## reaction BrF2(g) → BrF(g) + F(g)
CCSD(T)//ωB97X-D3(BJ) results
remark: not checked against measurements
bond dissociation energy D_0: 1.16 eV

## tetragonal (P42/nmc) HfO2:Gd with Gd at a cation-site fraction of 12.5% and compensating V_O at an O-site fraction of 3.12%, stress-free, one quasi-random Hf28Gd4O62 cell
r2SCAN+rVV10 results
remark: this method missed its lab check; the tetragonal cell is distorted, and is tetragonal only on average; the cell is held, and may deform if free
ε_r^S (static, mean): 35.9
smallest principal static relative permittivity, strain-clamped: 27.8
intermediate principal value of the clamped static dielectric tensor: 30.2
largest principal static dielectric constant at fixed strain: 49.7

## amorphous In-Ga-Zn oxide (In:Ga:Zn = 10:1:1), O atom (bonded to 2 In and 1 Zn; to 3 In and 1 Zn without the defect; 2.51 Å from the defect) at interstitial H (charge -1; as a hydroxyl; nearest metals In at 2.5 Å, In at 2.6 Å, In at 2.8 Å, In at 2.8 Å and Zn at 3.4 Å)
r2SCAN meta-GGA results
remark: such values missed their lab check; a learned potential made the glass; it may ionize in a larger cell; metals trap two of the electrons, and in HSE06 such forms are almost never as stable as charge +1
¹⁷O QCC (C_Q): 3.00 MHz
electric-field-gradient (EFG) asymmetry η: 0.42

## (10-14) CoCl2 surface, reaction Co(PEt3)* + 2 Cl* → Co vacancy + CoCl2(PEt3)(g) at a top Co atom (originally bonded to 5 Cl), 1.49 nm² cell
HSE06-D3(BJ)//r2SCAN+rVV10 results
remark: not checked against measurements; another spin state is close in energy
energy required for desorption of the etch product: 3.08 eV